Simulation summary

r2SCAN+rVV10 predicts that tetrakis(dimethylamido)hafnium adsorbed on a full inhibitor layer of thiophene (bound by thiophene → C4H4S*; 2.5 per nm²) on bare Ru(0001) (1.57 nm² cell) (remark: not checked against measurements) has a molecular adsorption energy (negative if bound) of -1.03 eV.
r2SCAN+rVV10 predicts that methoxo(methyl)bis(methylcyclopentadienyl)hafnium adsorbed on a full inhibitor layer of butanethiol (bound by BuSH + OH* → C4H9S* + H2O; 3.3 per nm²) on amorphous HfO2 with 6.7 OH per 100 Å² of surface (surface cell area 1.19 nm²) (remark: not checked against measurements; one patch of a glass that a learned potential made) has a molecular adsorption energy (negative if bound) of -1.05 eV.
RPBE//r2SCAN+rVV10 gives tetrakis(dimethylamido)molybdenum adsorbed on clean Cu(111) surface (surface cell area 0.88 nm²) (remark: not checked against measurements; crowded by its periodic images) a molecular adsorption energy (negative if bound) of 1.89 eV.
RPBE//r2SCAN+rVV10 predicts that tetrakis(dimethylamido)hafnium adsorbed on NH-covered TiN(111) with one group on every site that the next nitrogen layer would occupy (surface cell area 0.93 nm²) (remark: not checked against measurements) has a molecular adsorption energy (negative if bound) of 0.82 eV.